Simulation summary

amorphous InGaZnO_x (In/Ga/Zn molar ratio 1/4/1), O atom (bonded to 3 Ga at 1.82 to 2.03 Å), defect-free, quenched sample 4 by HSE06 on r2SCAN geometries (remark: such values missed their lab check; a learned potential made the glass) -> C_Q(¹⁷O) -4.32 MHz
amorphous oxide of Ga and Zn in the atomic ratio 5:1, O atom (bonded to 3 Ga and 1 Zn; 3.83 Å from the defect) at interstitial H (charge +1; as a hydroxyl; nearest metals Ga at 2.5 Å, Ga at 2.6 Å, Ga at 3.1 Å, Ga at 3.4 Å and Ga at 3.5 Å) by LAK on r2SCAN geometries (remark: such values missed their lab check; a learned potential made the glass) -> C_Q(¹⁷O) 3.57 MHz
amorphous InGaZnO_x (In/Ga/Zn molar ratio 2/3/1), O atom (bonded to 3 In and 1 Ga at 1.90 to 2.38 Å), defect-free, quenched sample 5 by r2SCAN meta-GGA (remark: such values missed their lab check; a learned potential made the glass) -> C_Q(¹⁷O) -2.68 MHz, ηQ 0.84